r²SCAN gives Mn₃Co₃B₄O₁₂ (R3) a net magnetic moment μ of 0.27 Bohr magnetons per atom.